{"compound": "Pd1 Pt1", "space_group": "P6_3/mmc", "method": "r²SCAN", "largest atomic moment [μB]": 0.44, "magnetisation [T]": 0.30, "size of the spin polarisation at Fermi level [%]": 34, "lead of parallel spins over the best other order [meV per magnetic atom]": 3}
{"compound": "Sr2CeO4", "space_group": "Pbam", "method": "r²SCAN", "lattice thermal conductivity in its best direction at 300 K by the Boltzmann equation in r2SCAN [W/(m K)]": 8.10, "free path beyond which half of the heat is carried at 300 K by the Boltzmann equation in r2SCAN [nm]": 35.1, "mean lattice thermal conductivity with one isotope of each element at 300 K by the Boltzmann equation in r2SCAN [W/(m K)]": 6.29, "share of the heat-carrying phonons' scattering that is by four-phonon collisions at 300 K by the Boltzmann equation in r2SCAN [%]": 6}